First-principles data

| compound | symmetry | functional | formation energy [eV/atom] |
|---|---|---|---|
| ScCm7Mo6O30 | R-3, No. 148 | r²SCAN+U | -2.71 |
| BiScO4 | I-4m2 | HSE06 hybrid DFT | -1.94 |